1. trigonal FeIn2O5H in P3m1: r²SCAN+rVV10 calculated density 6.01 g/cm^3, energy relative to the most stable decomposition products 37 meV per atom, cohesive energy (E_coh) 4.68 eV atom⁻¹
2. monoclinic GeIrF8 in C2/c: r²SCAN+rVV10 calculated density 5.75 g/cm^3, energy relative to the most stable decomposition products 9 meV per atom, cohesive energy (E_coh) 3.95 eV atom⁻¹